r²SCAN-D4/SMD//B3LYP-D4 gives the aqueous-phase oxidation of Al(OH)2(H2O)-PH2 (a model cluster for AlP) with H2O2 at the Al-P bond (explicit solvation by 3 extra waters, 1 molar etchant, oxidation in more than one elementary step) (remark: this method missed its lab check; B3LYP-D4 and ωB97M-V disagree, so the saddle may be misplaced; the metal has fewer neighbors than in many solids, so may react far more easily than its film; the metal may hold too few waters; ωB97M-V's barriers on metals are below measured ones) a ΔG‡ at 25 °C (maximum rise in G from the reactants or any prior minimum) of 35.0 kJ mol⁻¹ and a log₁₀(k_TST/s⁻¹) per bond (25 °C, [etchant] = 1 M) of 6.7.